Compound  Space group  System  Theory  Remark  Result
single ruthenium atom adsorbed on the aluminum-terminated (111) face of RuAl in the CsCl structure  -  ideal bulk truncation, energetically most favorable termination  PBEsol  the same calculation in r2SCAN missed its lab check on pure metals' adatoms; this ideal face wouldn't be stable in equilibrium; uses lower magnetic states in which it wasn't relaxed  Em 1.28 eV; total activation energy of diffusion (E_form + E_mig), stoichiometric crystal at 300 °C 1.61 eV
rhodium (Rh)  Fm-3m, No. 225  vacancy (VRh), in a larger periodic cell containing 256 sites  r2SCAN  this method missed its lab check on diffusion in compounds, but not in pure metals  diffusion barrier 1.92 eV
the Al vacancy on Al/Li-terminated L12 Al3Li(110)  -  top atoms shifted to the lowest form found in the cut's own cell  RPBE  the same calculation in r2SCAN missed its lab check on pure metals' adatoms; this form of the face wouldn't be stable in equilibrium  migration energy Em for motion along [001] 0.79 eV
diffusion of the O self-interstitial along the (10-14) twin boundary in corundum Al2O3  -  q = -2  DD-PBE0  not checked against measurements; no finite-size charge correction; the two grains differ in potential  ΔEm ([-12-10]) 1.64 eV; ΔEm ([-2021]) 1.29 eV; minimum migration barrier over directions, relative to the bulk value 0.77 eV
aluminum nitride (AlN)  -  diffusion of interstitial O, path: the lowest for long-range travel, charge 0  PBEsol  not checked against measurements  diffusion barrier 1.59 eV; activation volume for migration (positive when the barrier increases with pressure) 0.9 Å^3; slope of migration energy vs. tensile biaxial strain in the (001) plane -122 meV/%; min. dE_m/dε over orientations (uniaxial stress ∥ [100], tensile ε > 0) -63 meV/%; highest change in migration barrier per unit tensile strain over all orientations, uniaxial stress along [100] -2 meV/%
tungsten mononitride (WN)  Pm-3m, No. 221  diffusion of interstitial Al  HSE06 on r2SCAN geometries  not checked against measurements; a structure wasn't relaxed in its final electronic state; a hybrid on so coarse a k-mesh is unreliable in a metal  migration barrier in all three dimensions 7.60 eV
adsorbed zirconium atom on the Al/Zr-terminated (110) facet of Zr3Al in the cubic L1_2 phase  -  ideal bulk truncation, energetically most favorable termination  RPBE  the same calculation in r2SCAN missed its lab check on pure metals' adatoms; its lowest form is Zr on Al's site plus Al adatom; this ideal face wouldn't be stable in equilibrium  migration energy Em for motion along [001] 1.60 eV; diffusion activation energy parallel to [001], including the defect formation energy, for the stoichiometric crystal at 300 °C 1.86 eV; saddle-point energy for migration along [001] relative to the path's lowest metastable state 1.51 eV; ETS − E(unreconstructed defect) for migration along [001] 1.51 eV; migration barrier across [001] 0.65 eV; Ea of diffusion ⊥ [001], formation energy included, stoichiometric crystal at 300 °C 0.90 eV
fluorite-type cobalt disilicide  Fm-3m, No. 225  Co-vacancy-assisted migration of Co-site Mo, path: the lowest for long-range travel  RPBE  not checked against measurements  diffusion barrier 2.35 eV; activation volume for migration (positive when the barrier increases with pressure) 5.5 Å^3; biaxial strain sensitivity of the activation energy for migration, (001) plane, tension positive, signed minimum over orientations -147 meV/%; dE_m/dε for in-plane biaxial strain, (001) plane (ε > 0 in tension, max. over orientations) 84 meV/%; min. dE_m/dε over orientations (uniaxial stress ∥ [100], tensile ε > 0) -93 meV/%; highest change in migration barrier per unit tensile strain over all orientations, uniaxial stress along [100] 50 meV/%